DFT results

Crystal	Space group	Case	Theory	Remark	Result
Ge(111), with one Cl on each top Ge atom, after adsorbing 1.6 Cl per nm²	-	removal of one surface atom as GeCl(g), 1.25 nm² cell	RPBE//r2SCAN+rVV10	not checked against measurements; a rebuilt layer, which a real surface needn't reach; an upper bound	removal energy at the easiest site found, with any ligands taken from the surface 2.23 eV
P-4m2 Si₃Ge with 1.9×10²⁰ C atoms/cm³ occupying 1.56% of the Ge positions	-	ordered alloy, periodic array of neutral dopants, at the undoped r2SCAN lattice, no spin-orbit coupling	r2SCAN	not checked against measurements	ratio of doped to pristine conduction band velocity where EF would lie with one electron per dopant, corrected for the array's zone folding 0.99; unfolded CB spectral weight at EF assuming 1 e⁻ per dopant 98 %; fraction of conduction-band weight on carbon at the level one electron per dopant would fill to 0.5 %; conduction-band character from the original atom on the dopant site before substitution, at the one-electron-per-dopant Fermi level 0.6 %
InGaZnO₄ (indium gallium zinc oxide)	P2/m	pair made of an In vacancy defect and a N substitutional on O, Ga and Zn ordered in rows, charge +1, spin 1/2, on the In site with 6 O at a mean 2.19 Å and the O site with 1 Ga and 3 In at a mean 2.15 Å, about C1 symmetry, nucleus: O with 1 N at 1.37 Å and 2 In at 2.21 to 2.26 Å, 1.37 Å from the atom with the most spin	HSE06	-	a_iso(¹⁷O) -19.8 MHz; A_dip(¹⁷O) (A∥ = A_iso + 2A_dip) -25.3 MHz; nuclear quadrupole coupling constant of ¹⁷O -10.8 MHz; EFG asymmetry (Vxx − Vyy)/Vzz 0.28; integrated spin magnetization in the atom's Voronoi volume 0.134 electrons; PAW-sphere s spin population of the atom 0.003 electrons
unpassivated (0001) face of hexagonal La₂O₃	-	ordered monolayer of the thiol C18H38S (R-SH → RS* + H*, R = octadecyl, H* on a surface anion)	BEEF-vdW on rev-vdW-DF2 geometries	this kind of calculation missed its lab check; at one density or more, includes a rearrangement of the surface	grafting density giving the lowest per-molecule energy (of 2.99, 3.74 and 4.99) 3.74 molecules/nm²